Simulation summary

Crystal  Symmetry  Theory  Magnetic moment [μB per atom]
YbCu2Ge2  I4/mmm  r2SCAN  0.0
CaInSe2  P4/nmm  PBEsol  0.0
Cs4BeAs2  R-3m  r2SCAN  0.0
Cs2LiPS4  Imm2  r2SCAN  0.0
Tl2SrO2  R-3m  r2SCAN+rVV10  0.0
PbPtO3  Cmcm  r2SCAN  0.0
AgHg2GaTe4  Cm  HSE06+D3  0.0
RbLi2Re3O12  R-3  r2SCAN  0.0
XeIBr  P21/c  r2SCAN  0.0
thiogallate-type CdAl2S4  -  r2SCAN+D4  0.0
Li3BiBrCl5  P1  PBEsol  0.0
Pb2OF2  P42/mcm  r2SCAN  0.0
Pb2HgBr6  P-1  optB86b-vdW  0.0
La2WO6  P212121  r2SCAN  0.0
Ti2CuBe16  R3m  r2SCAN  0.0
CdSO4  Cmcm  r2SCAN+D4  0.0
LiPt2Cu  R3m  r2SCAN  0.0
Y2ScZrSb2  P-4m2  r2SCAN  0.0
chalcopyrite LiGaTe2  I-42d  r2SCAN+rVV10  0.0
NaZnGaN2  P3m1  r2SCAN  0.0
Sn2P2Se6  R-3  r2SCAN+rVV10  0.0
Cu2ZrBr3Cl3  R3  r2SCAN+D4  0.0
Li2PdZnGa2  P-3m1  r2SCAN  0.0
SbSeI  Pnma  r2SCAN+D4  0.0